First-principles data

Crystal, Symmetry, System, Method, Remark, Electron affinity [eV]
Li2PbGeS3Se, Cm, "(010) surface, 18.4 Å film", r2SCAN, -, 2.96
orthorhombic ordered Sc0.4In0.2Al0.4N(010), Imm2, 4.4 Å thick film, HSE12, -, 1.80
InSbO3, R-3, "sheet, 3 layers", rev-vdW-DF2, -, 2.63
K2SCl6, C2/m, "(001) surface, 11.1 Å film", r2SCAN, -, 4.22
SrHOCl, P63mc, "(11-20) surface, 6.2 Å film", PBEsol, -, 1.60
tetragonal palladium monosulfide(101), P42/mmc, 15.1 Å thick film, r2SCAN, -, 5.56
rhombohedral MnPtF6(10-10), R-3, 4.5 Å thick film, PBEsol, not the ground state, 6.91
AgP2VS6, -, free-standing 2D crystal, TASK, not the ground state, 5.66
orthorhombic ordered PbS0.75Se0.25(100), Pmmn, 8.4 Å thick film, PBEsol, -, 3.46
orthorhombic YMoN3(010), Ama2, 14.4 Å thick film, r2SCAN, -, 3.41
monoclinic MgLa2ZrO6(010), P21/c, 11.5 Å thick film, HSE06, -, 1.71
rhombohedral trichromium dicarbide(0001), R-3c, 6.8 Å thick film, PBEsol, -, 5.78
cubic Ra2CaSeO6(110), Fm-3m, 11.7 Å thick film, MS0, -, 2.87
monoclinic Ag4SiSe4(010), Cm, 13.2 Å thick film, HISS, -, 5.51
tetragonal ordered Ge0.75Si0.25(110), I-42d, "hydrogen-terminated film, 11.9 Å thick", r2SCAN, -, 3.28
trigonal RbMgRhCl6(11-20), P312, 9.4 Å thick film, TM, -, 5.50
HgPo, P3121, "(10-10) surface, 13.3 Å film", HSE06, -, 4.08
trigonal BaTaRhO6(11-20), P312, 5.3 Å thick film, HSE06, -, 5.05
trigonal ordered KPbAs0.5Sb0.5(11-20), P3m1, 8.8 Å thick film, HISS, -, 2.36
monoclinic InAl5As6(100), C2, 18.3 Å thick film, LDA, -, 4.31
monoclinic Sb2SeTe2, P21/m, "free-standing 2D crystal, 3 ML", HSE06+D3, -, 4.35
AgP3O8, C2/m, "(110) surface, 12.3 Å film", r2SCAN, -, 3.78
strontium monoxide, -, "(10-11) thin film, around 15 angstroms thick, outermost oxygen swapped out for selenium", HSE12, -, 5.14
monoclinic ordered In0.5GaAl0.5S3(001), C2/c, 9.3 Å thick film, SCAN+rVV10, -, 4.79